compound & space group & system & method & result \\
\hline
rock-salt CaO & Fm-3m & Pt substituting for Ca, 1 in 16 & r2SCAN meta-GGA & length of lattice vector a 4.777 angstrom; average of the 6 shortest interatomic distances from the doping site 2.411 angstrom; change in average atomic volume -1.138 % \\
trirutile WV$_{2}$O$_{6}$ & - & substitutional P impurity at the O site (site 1 of 2), 1 in every 24 substituted & r2SCAN meta-GGA & length of lattice vector a 4.712 angstrom; unit-cell edge length c 8.841 angstrom; average of the 3 shortest interatomic distances from the doping site 2.236 angstrom; change in average atomic volume 3.655 % \\